1. H2O* → OH* + H* on Ru(0001) with 3.1 Me-amd per nm², 1.59 nm² cell, Me-amd: N,N'-dimethylacetamidinate: rev-vdW-DF2 (remark: this method missed its lab check on clean surfaces' barriers; the clean surface's cell may differ in width) transition-state energy relative to that on the clean surface, both referenced to the gas phase -0.21 eV
2. reaction chd* → cyclo[CH2CHCHCHCHCH]* + H* on Ir(111) precovered with 3.1 acac per nm², 1.61 nm² cell, acac: acetylacetonate, chd: 1,3-cyclohexadiene: rev-vdW-DF2 (remark: this method missed its lab check on clean surfaces' barriers; the layer has a lower arrangement that the search missed; the layer rearranges into a higher form than its reference, and a lower one may exist; the search may have missed a lower arrangement of the layer; it binds differently on the clean surface; the clean surface's cell may differ in width) transition-state energy relative to that on the clean surface, both referenced to the gas phase 2.57 eV